{"compound": "oxygen-vacancy–nitrogen complex near the interface of an amorphous SiO2 film on amorphous InGaZnO4", "system": "z = 1.6 Å into amorphous SiO2, with z = 0 at interface 1", "method": "HISS", "remark": "one site in one model; shallow levels aren't counted", "stable charge with the Fermi level at the VBM of amorphous InGaZnO4 [e]": 1, "stable charge with the Fermi level at the CBM of amorphous InGaZnO4 [e]": -1}